Simulation summary

r2SCAN run on InGa₆AlN₈ (P3m1), neutral vacancy on the N sublattice (site 7 of 8), 48-atom host supercell, chemical potentials taken from the elemental phases finished: E_form = 4.1 eV
SevenNet-l3i5 (machine-learned potential) run on Sr₂Pt₄Si₃ (C2), neutral antisite Sr on the Pt sublattice (4-fold site), 36-atom host supercell, chemical potentials taken from the elemental phases finished: E_form = 2.2 eV